Q: What does TM give for Cd2Mg2S3Se in Pmm2?
A: The calculated smallest direct gap is 1.961 eV.

Q: What does HSE06 give for Pd4GeSi in P4/mmm?
A: The formation energy from the elements is -0.68 eV atom⁻¹.

Q: What does mBEEF give for Cs4Sr4P2BiAs in I4mm?
A: The volume is 43.2 A^3/atom.

Task: estimate the GGA-PBEsol result for SiGe2P4 in Fd-3m.
Answer: formation energy from the elements 0.17 eV atom⁻¹

Task: estimate the vdW-DF-C09 result for MgV4AlC2 in P-6m2.
Answer: volume 12.4 A^3/atom

Q: What does HISS give for Ta3NbCr2 in P4/mmm (on the lattice of Ta3NbMo2)?
A: The lowest optical phonon frequency at Γ (imaginary shown as negative) is -42.92 cm⁻¹.

Task: estimate the PBEsol+SOC result for Li3TaS4 in P-43m.
Answer: hole eff. mass (directional harmonic avg.) 2.055 m_0

Task: estimate the r2SCAN+rVV10 result for Ba2Cu2Cd2S5 in C2/m (-1% uniaxial strain along [001]).
Answer: volume 22.5 A^3/atom